r2SCAN meta-GGA predicts that Cu substituting for Rh at the Σ3 (111)[1-10] symmetric tilt grain boundary in CsCl-type RhAl (substituting on the most compressed Rh site, one solute atom per 0.61 nm²) (remark: not checked against measurements; the solute relaxes over 1 Å off that site) has a segregation energy from a substitutional site in bulk RhAl (negative if bound) of -0.55 eV.